Computed values

Calculations on the zirconium-hydrogen pair (Zr_{Si}–H_{i}) in α-quartz silica (P3221) (energetically preferred configuration in each charge state) with r²SCAN (remark: not checked against measurements) yield a transition level above valence band (+1/-1) of 3.99 eV, a pressure coefficient of the transition level's height above the valence band (+1/-1) of 37 meV/GPa and a pressure coefficient of the transition level's depth below the conduction band (+1/-1) of 56 meV/GPa.
Calculations on the arsenic-phosphorus pair (As_{Ge}–P_{Ge}) in alpha-germanium (net magnetization 1 μB (q = +1), 0 μB (q = 0), metastable geometry for q = 0) with HISS (remark: the pair isn't bound at some charges; this method missed its lab check) yield a transition level above valence band (+1/0) of 0.58 eV and a transition level below conduction band (+1/0) of 0.48 eV.
With r2SCAN with HSE06 band edges, we obtain for Bi on Ca's site in CaF2 (Fm-3m) (remark: spin-orbit coupling matters here, and is left out; an unsure finite-size correction; the host's gap may be too narrow) a transition level above valence band (-2/-3) of 8.01 eV and a transition level below conduction band (-2/-3) of 1.43 eV.
Calculations on mercury on the tin site in rutile tin dioxide (P42/mnm) (total spin moment of 1 μB in the -1 charge state and 0 μB in the -2 charge state) with DD-r2SCAN yield a transition level above valence band (-1/-2) of 2.63 eV and a transition level below conduction band (-1/-2) of 1.36 eV.
Calculations on Ca on Hf's site in HfZrO4 (Cmmm) with HSE06 (remark: the host's gap may be too narrow) yield a transition level above valence band (+1/-2) of 0.68 eV and a transition level below conduction band (+1/-2) of 4.68 eV.
Calculations on silver on the boron site in Al7BN8 (Cm) (ordered phase of the alloy) with r2SCAN with HSE06 band edges (remark: less sure for a partly filled d or f shell; the host's gap may be too narrow) yield a transition level above valence band (+1/0) of 0.83 eV, a transition level below conduction band (+1/0) of 4.25 eV, a transition level above valence band (0/-1) of 1.44 eV, a transition level below conduction band (0/-1) of 3.65 eV, a transition level above valence band (-1/-2) of 2.27 eV and a transition level below conduction band (-1/-2) of 2.82 eV.
With HISS, we obtain for the lithium-nitrogen pair (Li_{Zn}–N_{O}) in IGZO (InGaZnO4) (P2/m) (ordered-cation cell, O site, neighbours 2 Ga + 2 Zn, d_avg = 2.03 Å, M = 1 μB (q = +3), M = 2 μB (q = +2), metastable at q = +3) (remark: it has rearranged away from the named sites; one charge is never the lowest (negative U); this method missed its lab check) a transition level above valence band (+3/+2) of 0.37 eV and a transition level below conduction band (+3/+2) of 3.68 eV.
Calculations on phosphorus on the magnesium site in MgZnSe2 (P-4m2) (ordered phase of the alloy) with r2SCAN+rVV10 with HSE06 band edges (remark: the host's gap may be too narrow) yield a transition level above valence band (+1/0) of 1.76 eV, a transition level below conduction band (+1/0) of 1.18 eV, a transition level above valence band (0/-1) of 2.42 eV and a transition level below conduction band (0/-1) of 0.52 eV.
Calculations on Nb on Hf's site next to interstitial H in monoclinic HfO2 (P21/c) (net spin 0 μB at charge +2 and 1 μB at charge +1, in a metastable form at charge +1) with HISS (remark: the pair isn't bound at some charges; this method missed its lab check) yield a transition level above valence band (+2/+1) of 3.94 eV and a transition level below conduction band (+2/+1) of 2.64 eV.
With HSE06, we obtain for potassium on the aluminum site in wurtzite aluminum nitride (P63mc) (remark: the host's gap may be too narrow) a transition level above valence band (+2/+1) of 0.53 eV, a transition level below conduction band (+2/+1) of 5.07 eV, a transition level above valence band (+1/0) of 1.14 eV, a transition level below conduction band (+1/0) of 4.46 eV, a transition level above valence band (0/-1) of 1.68 eV and a transition level below conduction band (0/-1) of 3.91 eV.
Calculations on an Ir atom dissolved interstitially in amorphous La2O3 (averaged over the lowest-energy site in each cell) with DD-PBE0 on r2SCAN geometries (remark: not checked against measurements; a learned potential made the glass) yield a transition level above valence band (+3/+2) of 2.25 eV and a transition level above valence band (+2/+1) of 2.83 eV.
Calculations on the oxygen-vacancy pair (O_{N}–V_{N}) in β-silicon nitride (at N sites with 3 Si neighbors (average 1.73 Å) and 3 Si neighbors (average 1.74 Å), spin moment 0 μB in the 0 charge state and 1 μB in the -1 charge state, with the 0 charge state in a metastable structure) with HISS (remark: this method missed its lab check) yield a transition level above valence band (0/-1) of 3.78 eV and a transition level below conduction band (0/-1) of 2.85 eV.
With HSE06, we obtain for the Co interstitial embedded within the layer of free-standing monolayer InSe (remark: such values missed their lab check) a transition level above valence band (+1/0) of 1.61 eV, a transition level below conduction band (+1/0) of 0.66 eV, a transition level relative to the vacuum level (+1/0) of -4.82 eV, a transition level above valence band (0/-1) of 2.63 eV, a transition level below conduction band (0/-1) of -0.36 eV and a transition level relative to the vacuum level (0/-1) of -3.81 eV.
With r2SCAN+rVV10, we obtain for Al_ad on the S-terminated surface of free-standing monolayer MoSSe (Janus 2H) (remark: depends on the cell's size; a carrier spreads over the cell; such values missed their lab check) a transition level above valence band (+1/0) of 1.26 eV, a transition level below conduction band (+1/0) of 0.41 eV and a transition level relative to the vacuum level (+1/0) of -4.62 eV.
With HSE06, we obtain for Sc on Si's site next to Sc on Si's site in 4H-SiC (P63mc) (on the quasi-cubic site of Si and the quasi-cubic site of Si, net spin 1 μB at charge -1 and 0 μB at charge -2) (remark: the pair isn't bound at some charges) a transition level above valence band (-1/-2) of 0.93 eV and a transition level below conduction band (-1/-2) of 2.21 eV.
With HSE06, we obtain for self-trapped holes (a peroxide at charge +2) in amorphous In-Ga-Zn oxide (In:Ga:Zn = 5:1:3) (on atoms within a few Å of an O site at the top of the valence band, originally bonded to Zn at 1.89 Å, In at 2.07 Å, In at 2.24 Å, In at 2.24 Å) (remark: a learned potential made the glass; not checked against measurements, and a related check on crystals missed; one site in one model) a transition level above valence band (+2/0) of 0.75 eV.
With HSE06, we obtain for carbon on the selenium site in cristobalite-like germanium diselenide (I-42d) (remark: a charge may not be stable; the host's gap may be too narrow) a transition level above valence band (+2/+1) of 0.09 eV and a transition level below conduction band (+2/+1) of 2.36 eV.
Calculations on the gold-sodium pair (Au_{Si}–Na_{i}) in diamond cubic silicon (Fd-3m) (total spin moment of 1 μB in the +1 charge state and 0 μB in the 0 charge state) with DD-r2SCAN (remark: the spin is unsure) yield a transition level above valence band (+1/0) of 0.30 eV and a transition level below conduction band (+1/0) of 0.85 eV.
With r2SCAN with HSE06 band edges, we obtain for interstitial oxygen in alpha-aluminum fluoride (remark: a lower state may be missing; the guest may have taken a host atom's site; the host's gap may be too narrow) a transition level above valence band (-1/-2) of 6.58 eV and a transition level below conduction band (-1/-2) of 3.93 eV.
With HSE06, we obtain for iridium on the yttrium site in YAG garnet (remark: spin-orbit coupling matters here, and is left out; less sure for a partly filled d or f shell; the host's gap may be too narrow) a transition level above valence band (+2/+1) of 1.24 eV, a transition level below conduction band (+2/+1) of 5.04 eV, a transition level above valence band (+1/0) of 2.80 eV, a transition level below conduction band (+1/0) of 3.49 eV, a transition level above valence band (0/-1) of 3.54 eV and a transition level below conduction band (0/-1) of 2.74 eV.
Calculations on titanium on the germanium site in Ge4SeS3 (P-1) (ordered alloy, Wyckoff position 2i, coordinated by 3 S at an average distance of 2.44 Å) with HSE06 (remark: less sure for a partly filled d or f shell; a charge may not be stable; this method missed its lab check) yield a transition level above valence band (0/-2) of 1.48 eV and a transition level below conduction band (0/-2) of 0.16 eV.
With DD-RSH-CAM, we obtain for silicon on the selenium site in MgZn3Se4 (P-43m) (ordered phase of the alloy) (remark: a charge may not be stable) a transition level above valence band (+2/+1) of 1.24 eV, a transition level below conduction band (+2/+1) of 2.13 eV, a transition level above valence band (+1/0) of 1.29 eV and a transition level below conduction band (+1/0) of 2.08 eV.
With dielectric-dependent range-separated hybrid r2SCAN, we obtain for a single Cl atom adsorbed on a free-standing 2H-MoS2 monolayer at +4% biaxial strain (remark: such values missed their lab check) a transition level above valence band (+1/0) of 0.56 eV, a transition level below conduction band (+1/0) of 1.19 eV, a transition level relative to the vacuum level (+1/0) of -5.80 eV, a transition level above valence band (0/-1) of 1.36 eV, a transition level below conduction band (0/-1) of 0.39 eV and a transition level relative to the vacuum level (0/-1) of -5.00 eV.
Calculations on Mn on Ti's site in anatase TiO2 (I41/amd) (net spin 4 μB at charge -1 and 5 μB at charge -2) with DD-r2SCAN yield a transition level above valence band (-1/-2) of 3.26 eV and a transition level below conduction band (-1/-2) of 0.71 eV.
Calculations on platinum on the gallium site in zinc-blende gallium phosphide (total spin moment of 1 μB in the 0 charge state and 0 μB in the -1 charge state) with DD-r2SCAN (remark: the spin is unsure) yield a transition level above valence band (0/-1) of 0.97 eV and a transition level below conduction band (0/-1) of 1.39 eV.
With DD-r2SCAN, we obtain for Sn on Ga's site next to interstitial N in wurtzite GaN (P63mc) (in its lowest form at each charge) (remark: the pair may not be bound; not checked against measurements) a transition level above valence band (+1/0) of 2.03 eV, a pressure coefficient of the transition level's height above the valence band (+1/0) of -17 meV/GPa and a pressure coefficient of the transition level's depth below the conduction band (+1/0) of 54 meV/GPa.
Calculations on iridium on the aluminum site in GaAl7N8 (Cm) (ordered alloy, Wyckoff position 4b, coordinated by 4 N at an average distance of 1.89 Å) with HSE06 (remark: spin-orbit coupling matters here, and is left out; less sure for a partly filled d or f shell; the host's gap may be too narrow) yield a transition level above valence band (-1/-2) of 4.38 eV and a transition level below conduction band (-1/-2) of 0.85 eV.
Calculations on rhodium on the zinc site in MgZnO2 (Pmc21) (ordered phase of the alloy) with DD-RSH-CAM (remark: less sure for a partly filled d or f shell; the host's gap may be too wide) yield a transition level above valence band (+3/+2) of 0.83 eV, a transition level below conduction band (+3/+2) of 4.91 eV, a transition level above valence band (+2/+1) of 1.82 eV, a transition level below conduction band (+2/+1) of 3.91 eV, a transition level above valence band (+1/0) of 2.87 eV and a transition level below conduction band (+1/0) of 2.87 eV.
With DD-RSH-CAM, we obtain for iridium on the cadmium site in zinc-blende cadmium sulfide (F-43m) (remark: spin-orbit coupling matters here, and is left out; less sure for a partly filled d or f shell) a transition level above valence band (+2/+1) of 0.69 eV, a transition level below conduction band (+2/+1) of 1.99 eV, a transition level above valence band (+1/0) of 1.12 eV and a transition level below conduction band (+1/0) of 1.56 eV.
Calculations on a single C-for-N substitution at an inner site of unsupported monolayer MoSi2N4 with HSE06 (remark: a shallow level, mostly set by the cell's size; depends on the cell's size; such values missed their lab check) yield a transition level above valence band (0/-1) of 0.50 eV, a transition level below conduction band (0/-1) of 1.78 eV and a transition level relative to the vacuum level (0/-1) of -5.29 eV.
With HSEsol, we obtain for Hf on Ga's site next to Li on Ga's site in β-Ga2O3 (C2/m) (in its lowest form at each charge) (remark: not checked against measurements) a transition level above valence band (0/-1) of 1.08 eV, a pressure coefficient of the transition level's height above the valence band (0/-1) of -1 meV/GPa and a pressure coefficient of the transition level's depth below the conduction band (0/-1) of 45 meV/GPa.
Calculations on rhodium on the gallium site in zinc-blende gallium arsenide (energetically preferred configuration in each charge state) with HSE06 (remark: the spin is unsure) yield a transition level above valence band (+1/0) of 0.36 eV, a pressure coefficient of the transition level's height above the valence band (+1/0) of 0 meV/GPa and a pressure coefficient of the transition level's depth below the conduction band (+1/0) of 117 meV/GPa.